DFT results

crystal; space group; experiment; method; formation energy per atom [eV per atom]
Co2Ni5Si14; C2/m; -; r²SCAN; -0.41
ErNiZnSi2; Cmmm; -; r²SCAN; -0.53
GaB2; P6/mmm; -; r²SCAN; 0.41
CaInO2; R-3m; -; r²SCAN; -2.05
Bi12Ir15Sb5S16; R3; -; r2SCAN+rVV10; -0.36
ScZrN2; R-3m; -; r²SCAN; -2.10
LaZrNbO6; P312; -; PBE0; -3.35
ThHg2; P63/mmc; -; r²SCAN; -0.37
CePd6O8; Cmmm; -; r²SCAN; -1.11
TmBi2O4I; P4/mmm; -; r2SCAN+rVV10; -2.18
Cu3GaSe4; Pmn21; -; r²SCAN; -0.39
Cu3InS4; I-42m; -; r²SCAN; -0.47
CsAu3In6; P-3m1; -; r²SCAN; -0.31
BaCuSbH; P4/nmm; -; r2SCAN+rVV10; -0.58
SrLaZrTaO4N2; P21; -; HSE06; -2.71
MgCuSn; Pnma; -; r2SCAN+rVV10; -0.14
K2HgCdSb2; P-6m2; -; r2SCAN+rVV10; -0.47
Zr2Nb2Zn; I4/mmm; -; r²SCAN; -0.12
trifluorosulfonium tetrafluoroborate; I-4; (SF3)(BF4) (phase not stated): formation enthalpy = -2025 kJ/mol (298 K); HSE06+D3; -2.29
ZnSi2As2Te2; P-421m; -; HSE06; -0.16
NaLaSn2(P2S6)2; P1; -; r²SCAN; -0.77
ordered Ta0.5Nb0.5Ni3; P4/mmm; -; revTPSS; -0.33
Rb2Sn4TeCl8; I4/m; -; HSEsol; -1.20
copper(I) vanadate; Pmn21; -; HSE06; -1.29